First-principles data

At the DFT-LDA level, AlInN₄Sc₂ (P2/m, #10) (-0.5% biaxial strain in the (001) plane) shows a unit-cell parameter a of 5.281 Å, a cell parameter along the b axis of 3.118 Å, a c lattice constant of 5.438 Å, a theoretical density of 5.661 g/cm^3, a mean NN distance of 2.155 Å and a min. Al–1NN distance of 2.108 Å.

As measured, unstrained F2Sr (C1, Fm-3m) has a refractive index of 1.442 (at 589 nm). As measured, unstrained F2Sr (fluorite, Fm-3m) has an electronic permittivity of 2.08. According to DFT (PBEsol), cubic F₂Sr (Fm-3m, #225) (-0.75% biaxial strain in the (001) plane) has a lowest ω_opt(Γ) (< 0 if imaginary) of 221.7 1/cm, an average high-frequency dielectric constant of 2.288, a polarization-averaged long-wavelength refractive index of 1.512 and a double refraction (n_e − n_o) of 0.005.